Simulation summary

I-exchanged Si(100)-(2×1):H (one H per dimer atom) with 5.1 H per nm² converted to I, removal of one surface atom as SiI(g), 1.18 nm² cell / RPBE//r²SCAN+rVV10 (remark: not checked against measurements; an upper bound) / removal energy at the easiest site found, with any ligands taken from the surface 4.73 eV